1. reaction Ir(EtCp)(cod)* + O* → Ir(cyclo[CCH2CH2CHCHCH2CH2CH])(EtCp)* + OH* on Ir(100), cod: 1,5-cyclooctadiene: rev-vdW-DF2 (remark: this method missed its lab check; a lower minimum lies just before the saddle) E_act vs. separately adsorbed reactants 1.83 eV
2. CH3C* + O* -> CH2C* + OH* on Rh (100): rev-vdW-DF2 (remark: this method missed its lab check) E_act vs. separately adsorbed reactants 1.30 eV